Computed values

- W–ligand bond scission on W(110) (W(N(CH3)2)2* → W(N(CH3)2)* + N(CH3)2*): rev-vdW-DF2 W-N bond length in the transition state (breaking bond) 2.97 Å, modulus of the imaginary harmonic frequency of the transition structure on a rigid slab 199 cm^-1, net Bader charge of the adsorbate at the transition state -0.81 e, zero-point energy contribution to the forward activation barrier -0.06 eV